Computed values

We ran N12-SX on Nb$_{6}$PtAl [Pm$\bar{3}$, No. 200] and found that its calculated band gap is 0.00 eV.
We ran r²SCAN on the Sc$_{3}$Mo$_{4}$(100) surface [I4/mmm, No. 139] (7.9 Å thick layer) and found that its DOS within ~0.2 eV of E$_{F}$ is 1.375 states/eV per atom.
We ran EAM (force field) on ordered TaW$_{0.5}$Mo$_{0.5}$ [P4/mmm, No. 123] and found that its frequency of the lowest Γ-point optical mode (negative values denote imaginary frequencies) is 108.4 1/cm.
We ran PBEsol on the CaTlSbCl$_{6}$(11$\bar{2}$0) surface [P312, No. 149] (10.5 Å thick layer) and found that its ionization potential is 6.66 eV.